α-quartz SiO2(10-10) surface with 7.6 vicinal Si-OH groups per nm², etch step (*O)2SiF2 + HF(g) → (*O)SiF3 + *OH (HF breaking the Si-O back bond, with a neighbouring group of the surface as the proton's relay; once the site has reacted with 1 HF), 1.31 nm² cell / r2SCAN+rVV10 (remark: this method missed its lab check on barriers) / forward barrier from the adsorbed state 1.21 eV / transition state energy E_TS referenced to the free reactants 0.46 eV / backward activation energy E_a,b 0.98 eV